Simulation summary

InAs: InAs with 4 As added, in charge state +1, structure 9d4eb1
functional: our DFT code (PBEsol)
total energy change from the initial state: -1.01 eV

rhombohedral Al₅C₅Y₂ (No. 160)
functional: DFT (r2SCAN)
heat of formation: -0.41 eV/atom

tetragonal AgPd₂Re₂ (No. 139)
functional: DFT (r2SCAN)
magnetic moment per atom: 0.00 μ_B/atom

10^20.11 cm⁻³ Ga-doped germanium grown at a temperature of 600 °C
functional: VASP (PBEsol with hybrid band edges)
remark: in holes, at the solubility limit
log₁₀(doping limit/cm⁻³): 20.39

CaZnOS (P63mc)
functional: r2SCAN+U, scaled to measurement
r²SCAN+U emission energy Eem of Mn²⁺: 2.05 eV

RbYSe2 (R-3m)
functional: hybrid DFT (HSE06)
calculated Eg (direct): 3.62 eV

Si: the Si(001) surface with 1 N and 3 O added, structure 119d33
functional: our DFT code (PBEsol)
total energy change from the initial state: -4.28 eV

cubic IrZn (No. 221)
functional: DFT (r2SCAN)
magnetic moment per atom: 0.00 μ_B/atom

orthorhombic Te₂Th (No. 62)
functional: r2SCAN+rVV10
theoretical density: 8.56 g/cc
energy relative to the most stable decomposition products: -44 meV per atom
cohesive energy per atom: 5.24 eV/atom

monoclinic BaSe₂ (No. 15)
functional: r2SCAN+rVV10
theoretical density: 4.96 g/cc
energy relative to the most stable decomposition products: 11 meV per atom
cohesive energy per atom: 4.18 eV/atom
experiment: density 4.94 g/cm³ (ThC2 type, X-ray diffraction)

rhombohedral Ca₂Ni₈SrY (No. 160)
functional: DFT (r2SCAN)
theoretical density: 6.52 g/cc
energy relative to the most stable decomposition products: 72 meV per atom
cohesive energy per atom: 4.07 eV/atom
density of states at the Fermi level: 0.96 per eV per atom

H₂N-Si-Si(O)-OH dimer configuration at ε = +0.5%
functional: DFT (PBE)
ΔE(strain + steric): 0.76 eV per dimer